Computed values

According to DFT-r2SCAN, LaMoO5 in P-1 (face: (0 -1 1)) has an overpotential of oxygen evolution of 0.90 V, a free energy of the step from OH to O of 2.13 eV and a free energy of adsorbed OH of 1.34 eV.
According to r²SCAN+U, NiW₂O₆ in P4₂/mnm has an overpotential of oxygen evolution of 1.83 V, a free energy of the step from OH to O of 0.07 eV, a free energy of adsorbed OH of -0.60 eV and a distance from 1.6 eV of the free energy of the step from OH to O of 1.53 eV.
At the r²SCAN+U level, UVO₅ in Pbcm shows an overpotential of oxygen evolution of 1.44 V, a free energy of the step from OH to O of 0.84 eV, a free energy of adsorbed OH of -0.09 eV and a distance from 1.6 eV of the free energy of the step from OH to O of 0.76 eV.
According to r²SCAN+U, CdMn₃Si₂O₈ in Pmn2₁ has an overpotential of oxygen evolution of 0.58 V, a free energy of the step from OH to O of 1.46 eV, a free energy of adsorbed OH of 0.55 eV and a distance from 1.6 eV of the free energy of the step from OH to O of 0.14 eV.
At the DFT-r2SCAN level, tungstic oxide in Fd3̄m shows an overpotential of oxygen evolution of 1.08 V, a free energy of the step from OH to O of 2.31 eV, a free energy of adsorbed OH of 1.90 eV and a distance from 1.6 eV of the free energy of the step from OH to O of 0.71 eV.
According to r²SCAN+U, Fe2CrO4 in P4122 (face: (1 1 0)) has an overpotential of oxygen evolution of 0.61 V, a free energy of the step from OH to O of 1.19 eV and a free energy of adsorbed OH of 0.49 eV.
At the DFT-r2SCAN level, Ba₆MgNi₂W₃O₁₈ in I4/mmm shows an overpotential of oxygen evolution of 0.54 V, a free energy of the step from OH to O of 1.77 eV, a free energy of adsorbed OH of 0.63 eV and a distance from 1.6 eV of the free energy of the step from OH to O of 0.17 eV.
According to r²SCAN+U, calcite-type ferric borate has an overpotential of oxygen evolution of 1.10 V, a free energy of the step from OH to O of 2.33 eV, a free energy of adsorbed OH of 2.05 eV and a distance from 1.6 eV of the free energy of the step from OH to O of 0.73 eV.
According to r²SCAN+U, ZnV₃O₈ in Ima2 has an overpotential of oxygen evolution of 1.25 V, a free energy of the step from OH to O of 2.48 eV and a free energy of adsorbed OH of 2.08 eV.
At the r²SCAN+U with 0 eV on Fe level, CaCdFeGaO₅ in P2₁2₁2₁ (u: Fe 0) shows an overpotential of oxygen evolution of 0.49 V, a free energy of the step from OH to O of 1.72 eV and a free energy of adsorbed OH of 0.15 eV.
According to r²SCAN+U with 0 eV on Mn, NiMnO₂ in R3̄m (u: Mn 0) has an overpotential of oxygen evolution of 0.40 V, a free energy of the step from OH to O of 1.63 eV and a free energy of adsorbed OH of 0.54 eV.